Crystal & Space group & System & Functional & Remark & Result \\
\hline
ScSb$_{3}$Se$_{2}$Te$_{4}$ & Pm & nanosheet, 2-layer & PBE+D3(BJ) & doubtful & conduction band minimum below the vacuum level 4.9 eV \\
GaAlAsSb & R3m & (11-20) surface, 8.3 Å film & PBE0@PBE & - & theoretical electronic band gap 2.0 eV \\
InSc$_{2}$BN$_{4}$ (010) & Cm & 5.2 Å slab & DFT (PBEsol) & doubtful: the cells may differ in a second way, such as a distortion that only some of them made, so their differences needn't come from the stated change & γ$_{surf}$ 1.1 J/m^2 \\
Ru & - & (0001) thin film, ≈9 Å thick, Ru → Pt substitution at the outermost Ru sites & r2SCAN meta-GGA & - & electronic DOS in a window of about ±0.2 eV centered on the Fermi energy 0.938 states/eV per atom \\
ThRhGa & P-62m & - & r2SCAN meta-GGA & - & electronic DOS in a window of about ±0.4 eV centered on the Fermi energy 0.607 states/eV per atom \\
NbAlN$_{2}$ (11-20) & P-3m1 & 4.3 Å slab & DFT-LDA & - & mean nearest-neighbour distance 1.967 Å; slab thickness between the outermost nuclei 3.094 Å; smallest interatomic separation 1.891 Å \\
Lu (11-20) & P6$_{3}$/mmc & 10.5 Å slab & DFT (PBEsol) & doubtful: it includes the strain energy of another functional's geometry & γ$_{surf}$ 1.3 J/m^2 \\
Sc4YN5 & C2/m & - & HSE06 hybrid DFT & - & theoretical electronic band gap 0.8 eV \\
ordered W$_{0.5}$Mo$_{0.5}$S$_{2}$ & P-6m2 & vanadium substituting for W, substitution level 1/4 & r2SCAN+D3(BJ) & - & a-axis length 3.176 Å; lattice parameter c 12.17 Å; average bond length at the dopant site (6 nearest neighbors) 2.353 Å; relative change in mean atomic volume -1.125 % \\
HfWSn$_{2}$Si$_{4}$O$_{16}$ & P-4m2 & neutral W-on-Si antisite defect (W$_\text{Si}$) (site 2 of 3), 24-atom host supercell & rev-vdW-DF2 & - & electronic DOS in a window of about ±0.4 eV centered on the Fermi energy 0.219 states/eV per atom \\
NaBiF4 & R-3m & (11-20) surface, 8.2 Å film & PBE0@PBE & - & theoretical minimum direct band gap 6.619 eV \\
ordered In$_{0.5}$Al$_{0.5}$Sb (11-20) & P3m1 & 8.9 Å slab & DFT-LDA & - & IP 5.1 eV \\
RuNiSi$_{4}$ & P4/mmm & - & DFT (PBEsol) & - & single-crystal elastic constant C33 228.5 GPa; single-crystal elastic constant C44 72.07 GPa; Poisson's ratio from the Hill-averaged bulk and shear moduli 0.369; polycrystalline longitudinal sound velocity 6.577 km/s; polycrystalline transverse sound velocity 2.997 km/s; elastic-constant Debye temperature T$_{D}$ 418.5 K \\
B2CSe & R3m & sheet, 1 layer & LAK & doubtful: it includes the strain energy of another functional's geometry & ΔE$_{f}$ 0.2 eV/atom \\
Mg3SSeTe & P3m1 & (11-20) surface, 10.6 Å film & r2SCAN meta-GGA & - & conduction band minimum below the vacuum level 3.1 eV \\
ordered Zr$_{0.5}$Ti$_{0.5}$Si (100) & Pmn2$_{1}$ & 5.6 Å slab & DFT-LDA & - & electronic DOS in a window of about ±0.2 eV centered on the Fermi energy 0.570 states/eV per atom \\
C40 TaGe$_{2}$ (0001) & - & 9.0 Å slab & DFT (PBEsol) & - & electronic DOS in a window of about ±0.2 eV centered on the Fermi energy 0.838 states/eV per atom \\
Al5As4Sb & R3m & - & DFT (PBEsol) & without LO-TO splitting & ω$_{max}$(Γ) 379 cm⁻¹ \\
D88 V$_{5}$Si$_{3}$ & - & W substituting for vanadium (W$_\text{V}$) (8-fold site), substitution level 1/20 & PET-OMat-S (machine-learned potential) & - & substitutional energy 1.0 eV \\
CsPbBr$_{2}$Cl & P4/mmm & - & rSCAN & doubtful: it includes the strain energy of another functional's geometry & ΔE$_{mix}$ vs. Pm-3m CsPbBr$_{3}$ and Pm-3m CsPbCl$_{3}$ 1.246 meV atom⁻¹ \\
In$_{4}$Te$_{3}$ & R-3m & - & r2SCAN meta-GGA & doubtful & electronic DOS in a window of about ±0.4 eV centered on the Fermi energy 0.425 states/eV per atom \\
Ga$_{3}$PAs$_{2}$ & P3m1 & neutral As vacancy (V$_\text{As}$) (site 2 of 2), 24-atom supercell, referenced to the pure elements & DFT (PBE) & - & E$_{form}$ 2.9 eV \\
SiO$_{2}$ & Fddd & neutral O vacancy (V$_\text{O}$) (site 2 of 2), 36-atom simulation cell, Si-rich chemical potentials & DFT (PBEsol) & - & E$_{form}$ 1.2 eV \\
HfTaC$_{2}$ (10-10) & R-3m & 3.7 Å slab & SevenNet-l3i5 (machine-learned potential) & - & γ$_{surf}$ 2.6 J/m^2 \\